## Co2FeAl (Fm-3m), Mn substituting for Co, 1 in 16
PBEsol results
density of states within about 0.4 eV of the Fermi level: 0.499 states/eV per atom
spin polarisation near the Fermi level: 5.56 %
net spin moment of the cell: 37.69 μB
largest spin moment on one atom: 2.746 μB

## monoclinic Ga9Pt2Ca3 (C2/m, monoclinic)
HSE06 results
density of states within about 0.4 eV of the Fermi level: 0.257 states/eV per atom

## tetragonal Pt2YMg4 (P42/mnm, tetragonal), Ag substitutional on Mg (AgMg), substitution level 1/32
HSE06 results
density of states within about 0.4 eV of the Fermi level: 0.417 states/eV per atom

## orthorhombic AlCo2YC (Cmcm, orthorhombic), Hf substitutional on Y (HfY), substitution level 1/6
r2SCAN-L results
density of states within about 0.4 eV of the Fermi level: 0.592 states/eV per atom

## cubic Ag (Fm-3m, cubic)
SOGGA results
remark: doubtful
density of states within about 0.4 eV of the Fermi level: 0.323 states/eV per atom

## orthorhombic PdFe7B4 (Amm2, orthorhombic), two widely spaced dopants
HSE06 results
density of states within about 0.4 eV of the Fermi level: 0.301 states/eV per atom
spin polarisation near the Fermi level: -20.96 %
net spin moment of the cell: 37.04 μB
largest spin moment on one atom: 3.003 μB

## tetragonal In2Zr9Sc (P4/mmm, tetragonal), neutral Zr on the In site (ZrIn), 24 atoms/cell
rSCAN results
density of states within about 0.4 eV of the Fermi level: 1.180 states/eV per atom

## tetragonal Co2CaSiP (I4mm, tetragonal), Rh substitutional on Co (RhCo), substitution level 1/10
HISS results
density of states within about 0.4 eV of the Fermi level: 0.194 states/eV per atom

## tetragonal CuBa2TeO6 (I4/mmm, tetragonal), neutral H in an interstitial position (H_i), 30 atoms/cell
PBEsol results
density of states within about 0.4 eV of the Fermi level: 0.165 states/eV per atom
spin polarisation near the Fermi level: -59.63 %
net spin moment of the cell: 1.968 μB
largest spin moment on one atom: 0.480 μB

## tetragonal Ni2ZrSi2 (I4/mmm, tetragonal), Ga substitutional on Si (GaSi), Ga doping level: 5.56%
mTASK results
density of states within about 0.4 eV of the Fermi level: 0.524 states/eV per atom

## orthorhombic VRbSe2 (Fddd, orthorhombic), neutral vacant vanadium site (Va_V) (site 1 of 2), 32 atoms/cell
PBEsol results
density of states within about 0.4 eV of the Fermi level: 0.429 states/eV per atom
spin polarisation near the Fermi level: -18.40 %
net spin moment of the cell: 2.975 μB
largest spin moment on one atom: 0.745 μB

## monoclinic Ni6Pd2CoFe3 (Pm, monoclinic)
PBEsol results
density of states within about 0.4 eV of the Fermi level: 0.820 states/eV per atom
spin polarisation near the Fermi level: -56.77 %
largest spin moment on one atom: 2.949 μB

## tetragonal Co2RuTa (I4/mmm, tetragonal), neutral vacant Ta site (VTa), 32 atoms/cell
vdW-DF-cx results
density of states within about 0.4 eV of the Fermi level: 1.281 states/eV per atom

## hexagonal MoW4TaN6 (P-6m2, hexagonal)
r2SCAN results
density of states within about 0.4 eV of the Fermi level: 0.465 states/eV per atom

## hexagonal AlZr4C2Sb (P-6m2, hexagonal), neutral Zr on the Sb site (ZrSb), 32 atoms/cell
r2SCAN results
density of states within about 0.4 eV of the Fermi level: 0.474 states/eV per atom

## orthorhombic ScAs (Cmcm, orthorhombic)
PBEsol results
density of states within about 0.4 eV of the Fermi level: 0.187 states/eV per atom

## orthorhombic Nb2TaZn3F18 (Immm, orthorhombic)
BEEF-vdW results
remark: doubtful: the average over energy may be far from the value at the Fermi level itself, and can even change the other way
density of states within about 0.4 eV of the Fermi level: 1.019 states/eV per atom

## tetragonal Cu2TiGe (P4/mmm, tetragonal)
r2SCAN results
density of states within about 0.4 eV of the Fermi level: 0.542 states/eV per atom

## monoclinic Co8RhTi3 (P2/m, monoclinic)
LDA results
density of states within about 0.4 eV of the Fermi level: 1.491 states/eV per atom
spin polarisation near the Fermi level: -10.28 %
largest spin moment on one atom: 0.274 μB

## cubic In2RhIr (Fm-3m, cubic)
PBEsol results
density of states within about 0.4 eV of the Fermi level: 0.509 states/eV per atom

## monoclinic V5Nb (P2/m, monoclinic)
PBEsol results
density of states within about 0.4 eV of the Fermi level: 1.564 states/eV per atom

## Cr5Al8 (R3m), Si substituting for Al (next to 9 Al and 3 Cr), 1 in 16
LDA results
density of states within about 0.4 eV of the Fermi level: 0.938 states/eV per atom
spin polarisation near the Fermi level: -5.37 %
net spin moment of the cell: 8.052 μB
largest spin moment on one atom: 1.331 μB

## tetragonal PdPt2 (I4/mmm, tetragonal), neutral vacant Pd site (VPd), 27 atoms/cell
HSE12 results
density of states within about 0.4 eV of the Fermi level: 0.912 states/eV per atom

## tetragonal Sn4Ni3PdSr2 (P-4m2, tetragonal), neutral vacant Sn site (VSn) (site 2 of 3), 30 atoms/cell
HSE06 results
density of states within about 0.4 eV of the Fermi level: 0.514 states/eV per atom